Calculated properties

## a-InGaO (In:Ga = 1:1), O atom (neighbours In at 2.14 Å (which has 6 O), In at 2.17 Å (6 O), In at 2.21 Å (5 O), In at 2.22 Å (5 O); 3.46 Å from the defect) at an O vacancy holding one H (charge +1; as H on metal; the missing O was bonded to 4 In; nearest metals In at 2.2 Å, In at 2.3 Å, In at 2.4 Å, In at 2.5 Å and In at 3.7 Å)
LAK ΔSCF on r2SCAN geometries results
remark: not checked against measurements; a learned potential made the glass; without the cell's charged background, about 0.2 eV higher per unit of positive charge
oxygen 1s core-level binding energy minus its mean value in the film without defects: 0.16 eV

## a-InGaZnO4 cooled at a rate of 270 × 10¹² K/s, O atom (of a hydroxyl; neighbours Ga at 1.85 Å (which has 4 O), Ga at 1.99 Å (5 O); H at 0.982 Å; 0.98 Å from the defect) at interstitial H (charge +1; as a hydroxyl; nearest metals Ga at 2.3 Å, Zn at 2.5 Å, Zn at 2.6 Å, Ga at 2.6 Å and Zn at 2.8 Å)
LAK ΔSCF on r2SCAN geometries results
remark: a learned potential made the glass; includes a lasting rearrangement of the glass; without the cell's charged background, about 0.2 eV higher per unit of positive charge
oxygen 1s core-level binding energy minus its mean value in the film without defects: 1.73 eV